Computed values

Sn4SiGe3 in R3m
functional: optB88-vdW
electronic DOS in a window of about ±0.2 eV centered on the Fermi energy: 0.106 states/eV per atom

monoclinic CuPdCo$_2$O$_4$ in P2/m
functional: TM
electronic DOS in a window of about ±0.2 eV centered on the Fermi energy: 0.261 states/eV per atom

CrSi2-type WAl$_2$
functional: SG4
electronic DOS in a window of about ±0.2 eV centered on the Fermi energy: 0.735 states/eV per atom

Fe2CoGe in F-43m
functional: r2SCAN+SOC
electronic DOS in a window of about ±0.2 eV centered on the Fermi energy: 0.592 states/eV per atom
highest spin magnetic moment among all atomic sites: 2.790 μ_B
max. abs. orbital moment on a single atom: 0.040 μ_B

rhombohedral Ba$_2$PtCu in R3m
functional: HSE06
electronic DOS in a window of about ±0.2 eV centered on the Fermi energy: 0.729 states/eV per atom
⟨v$_F$⟩: 3.954 10⁵ m/s
G$_H$: 6.75 GPa
Hill-averaged Young's modulus: 17.99 GPa
elastic stiffness coefficient c$_{11}$: 50.72 GPa
elastic stiffness coefficient c$_{12}$: 23.36 GPa

D022 VAl$_3$ in I4/mmm, -1% biaxial strain in the (110) plane
functional: MVS
electronic DOS in a window of about ±0.2 eV centered on the Fermi energy: 0.226 states/eV per atom
⟨v$_F$⟩: 2.240 10⁵ m/s

Fe4Ir3Ni in I4/mmm
functional: SOGGA11
remark: not the ground state
electronic DOS in a window of about ±0.2 eV centered on the Fermi energy: 1.320 states/eV per atom
spin polarisation of the electronic states near the Fermi level: 16.69 %
highest spin magnetic moment among all atomic sites: 1.972 μ_B

TiMnCo4 in F-43m
functional: TPSS
remark: doubtful
electronic DOS in a window of about ±0.2 eV centered on the Fermi energy: 0.907 states/eV per atom
spin polarisation of the electronic states near the Fermi level: -56.79 %
highest spin magnetic moment among all atomic sites: 3.503 μ_B

cubic AuSb$_2$ in Fm$\bar{3}$m
functional: AM05
electronic DOS in a window of about ±0.2 eV centered on the Fermi energy: 0.328 states/eV per atom
⟨v$_F$⟩: 11.19 10⁵ m/s

cubic ScOs$_2$ in Fd$\bar{3}$m, on the lattice of NpOs2
functional: LDA
electronic DOS in a window of about ±0.2 eV centered on the Fermi energy: 1.018 states/eV per atom
G$_H$: 40.15 GPa
Hill-averaged Young's modulus: 113.2 GPa
elastic stiffness coefficient c$_{11}$: 228.6 GPa
elastic stiffness coefficient c$_{12}$: 200.3 GPa
elastic stiffness coefficient c$_{44}$: 78.05 GPa

hexagonal UAs in P6$_3$/mmc
functional: PBEsol
electronic DOS in a window of about ±0.2 eV centered on the Fermi energy: 3.144 states/eV per atom
⟨v$_F$⟩: 0.716 10⁵ m/s
spin polarisation of the electronic states near the Fermi level: 89.20 %
highest spin magnetic moment among all atomic sites: 2.204 μ_B
ΔE (vs. Pm$\bar{3}$m phase): 446.8 meV per atom
observed: UAs (Fm-3m): ordered moment = 1.89 μB (for U)

Cl1 In2 O4 Sm1 in P4/mmm, no. 123, on the lattice of SmBi2O4Cl
functional: SOGGA
electronic DOS in a window of about ±0.2 eV centered on the Fermi energy: 0.601 states/eV per atom
spin polarisation of the electronic states near the Fermi level: 90.94 %
highest spin magnetic moment among all atomic sites: 4.924 μ_B